First-principles data

hydroxylated anatase TiO2(001), with 4.7 terminal OH per nm², surface Ti atom (bonded to 5 O, and to O of the adsorbate; 1.6 Å below the adsorbate-free surface's top heavy atom) beside intact adsorbed MeCHO, coverage 0.78 per nm²; r2SCAN ΔSCF on r2SCAN+rVV10 geometries (remark: the real surface's full reconstruction is left out; its calibration, in a metal, may not carry over; at best metastable, as a reacted form is lower; less sure for a transition metal in a compound); core-level Ti 2p3/2 binding energy (from the vacuum level of the adsorbate-free surface, calibrated to one measured line): 463.45 eV